Computed values

Crystal & Symmetry & System & Theory & Remark & Result \\
\hline
NbTaCN & Pmm2 & -1% [010] uniaxial strain & PET-OMat-S (machine-learned potential) & - & energy relative to the unstrained cell 2.489 meV/atom; uniaxial stress, positive in tension -7.120 GPa \\
Al$_3$P$_2$As & P3m1 & under biaxial strain of -1.2% in the (0001) plane & GFN1-xTB (tight binding) & - & energy relative to the unstrained cell 2.949 meV/atom; mean in-plane stress, positive in tension -1.871 GPa \\
ZnCd$_5$S$_3$Se$_3$ & P3m1 & under biaxial strain of -0.5% in the (0001) plane & r2SCAN & - & energy relative to the unstrained cell 0.481 meV/atom; mean in-plane stress, positive in tension -0.447 GPa \\
anti-Ruddlesden-Popper Ca4Sb2O & I4/mmm & -3% biaxial strain in the (001) plane & r2SCAN & - & energy relative to the unstrained cell 19.52 meV/atom; mean in-plane stress, positive in tension -4.243 GPa \\
ordered Mg$_{0.5}$Zn$_{0.5}$O & Cm & (010) plane strained biaxially by +1%, remaining dimensions unchanged & SevenNet-0 (machine-learned potential) & - & energy relative to the unstrained cell 2.067 meV/atom; mean in-plane stress, positive in tension 2.626 GPa \\
Pt$_2$Co$_3$Mn$_3$ & P4mm & [110] axis strained by +2.4%, remaining dimensions unchanged & PET-OMat-S (machine-learned potential) & not the ground state & energy relative to the unstrained cell 5.545 meV/atom; uniaxial stress, positive in tension 5.480 GPa \\
cadmium chloride & R-3m & under biaxial strain of +3% in the (0001) plane & revPBE+D3(BJ) & - & energy relative to the unstrained cell 8.335 meV/atom; mean in-plane stress, positive in tension 1.761 GPa \\
Zn2PCl & P3m1 & +3% biaxial strain in the (0001) plane, other dimensions held & PBE+D3 & - & energy relative to the unstrained cell 15.85 meV/atom; mean in-plane stress, positive in tension 3.721 GPa \\
cubic BaZrO3 & Pm-3m & -2.4% uniaxial strain along [110] & PW91 & - & energy relative to the unstrained cell 6.204 meV/atom; uniaxial stress, positive in tension -5.493 GPa \\
ordered Sn$_{0.1}$Ge$_{0.9}$ & Imm2 & under biaxial strain of -3% in the (100) plane & MACE-MPA-0 (machine-learned potential) & - & energy relative to the unstrained cell 19.51 meV/atom; mean in-plane stress, positive in tension -4.356 GPa \\
ordered W$_{0.5}$Mo$_{0.5}$SSe & - & isolated sheet, both in-plane lattice constants changed by +0.8% & r2SCAN+rVV10 & - & energy relative to the unstrained cell 2.013 meV/atom; mean in-plane stress, positive in tension 1.308 N/m \\
β-quartz silica & - & -0.75% [1-100] uniaxial strain & PBEsol & - & energy relative to the unstrained cell 0.339 meV/atom; uniaxial stress, positive in tension -0.916 GPa \\
SnS2 & I-42d & +2.4% biaxial strain in the (001) plane & WC & - & energy relative to the unstrained cell 0.080 meV/atom; mean in-plane stress, positive in tension 0.085 GPa \\
cubic barium stannate & - & +1.5% [110] uniaxial strain & PBEsol & - & energy relative to the unstrained cell 2.254 meV/atom; uniaxial stress, positive in tension 3.526 GPa \\
Sn$_4$Au$_3$InCu$_4$ & P4mm & under biaxial strain of +0.8% in the (001) plane & PET-OMAD-S (machine-learned potential) & - & energy relative to the unstrained cell 0.726 meV/atom; mean in-plane stress, positive in tension 0.794 GPa \\
SnCsCl$_2$Br & P4/mmm & (001) plane strained biaxially by +3%, remaining dimensions unchanged & PBEsol & doubtful & energy relative to the unstrained cell 12.47 meV/atom \\
BaSnF6 & R-3 & +1.5% biaxial strain in the (0001) plane & PET-OMAD-S (machine-learned potential) & - & energy relative to the unstrained cell 1.595 meV/atom; mean in-plane stress, positive in tension 1.075 GPa \\
cubic spinel germanium nitride & - & under biaxial strain of +0.75% in the (001) plane & PBEsol & - & energy relative to the unstrained cell 1.405 meV/atom; mean in-plane stress, positive in tension 2.911 GPa \\
Ga4P2AsSb & Amm2 & +3% uniaxial strain along [100], other dimensions held & r2SCAN & - & energy relative to the unstrained cell 8.597 meV/atom; uniaxial stress, positive in tension 3.908 GPa \\
ordered In$_{0.5}$Ga$_{0.5}$P$_{0.5}$As$_{0.5}$ & Pm & under biaxial strain of -1.2% in the (100) plane & PET-MAD-S 1.6+D3(BJ) (machine-learned potential) & - & energy relative to the unstrained cell 2.104 meV/atom; mean in-plane stress, positive in tension -1.197 GPa \\
GeBiSbTe4 & - & ultrathin sheet, +0.75% uniaxial strain along the shortest lattice vector & PBE & - & energy relative to the unstrained cell 0.277 meV/atom; uniaxial stress, positive in tension 0.595 N/m \\
Mo$_3$W$_2$Al & Pm & under biaxial strain of +2% in the (100) plane & EAM (force field) & - & energy relative to the unstrained cell 15.56 meV/atom; mean in-plane stress, positive in tension 7.660 GPa \\
zinc-blende BP & F-43m & +1.6% biaxial strain in the (001) plane & PBE & - & energy relative to the unstrained cell 6.794 meV/atom; mean in-plane stress, positive in tension 5.769 GPa \\
ordered Ga$_{0.5}$Al$_{0.5}$As$_{0.25}$P$_{0.75}$ & Fmm2 & [010] axis strained by +2%, remaining dimensions unchanged & GFN1-xTB (tight binding) & - & energy relative to the unstrained cell 3.016 meV/atom; uniaxial stress, positive in tension 2.196 GPa \\
ordered In$_{0.625}$Ga$_{0.375}$Se$_{0.625}$S$_{0.375}$ & Pm & (001) plane strained biaxially by +3%, remaining dimensions unchanged & PBE+D3(BJ) & - & energy relative to the unstrained cell 13.23 meV/atom; mean in-plane stress, positive in tension 2.581 GPa \\
lead zirconate & Amm2 & [001]–[010] shear strain: +2.25% & PBE & - & energy relative to the unstrained cell 0.625 meV/atom; shear stress 0.592 GPa \\
ordered BaZr$_{0.5}$Ti$_{0.5}$O$_3$ & P4/mmm & under biaxial strain of -1.5% in the (110) plane & SevenNet-0+D3(BJ) (machine-learned potential) & - & energy relative to the unstrained cell 6.837 meV/atom; mean in-plane stress, positive in tension -5.354 GPa \\
MnV$_3$ & Cmmm & -1.2% [001] uniaxial strain & PET-OMAD-S (machine-learned potential) & - & energy relative to the unstrained cell 0.695 meV/atom; uniaxial stress, positive in tension -1.498 GPa \\
Cu2O & Pn-3m & +2% biaxial strain in the (111) plane & PBE0 & doubtful: it includes the strain energy of another functional's geometry & energy relative to the unstrained cell 2.692 meV/atom \\
BiInAg & Imm2 & [010] axis strained by +2%, remaining dimensions unchanged & PBEsol & doubtful & energy relative to the unstrained cell 1.815 meV/atom \\
w-boron nitride & P6$_3$mc & under biaxial strain of +2% in the (11-20) plane & non-SCC DFTB (tight binding) & - & energy relative to the unstrained cell 10.68 meV/atom; mean in-plane stress, positive in tension 12.73 GPa \\
Cu3AsS4 & Pmn21 & -1.6% biaxial strain in the (001) plane & r2SCAN & - & energy relative to the unstrained cell 5.446 meV/atom; mean in-plane stress, positive in tension -2.804 GPa \\